compound  space group  method  remark  bulk over shear modulus  longitudinal sound speed [km/s]  transverse sound speed [km/s]  mean sound speed [km/s]  Debye temperature [K]  minimum lattice thermal conductivity [W/(m K)]
CoNi6Cu  P4/mmm  r2SCAN  metallic, and in good metals electrons carry most of the heat  2.20  6.06  3.22  3.60  488  1.4
Hg3TeS2  Cc  r2SCAN+rVV10  -  4.14  3.02  1.29  1.46  143  0.34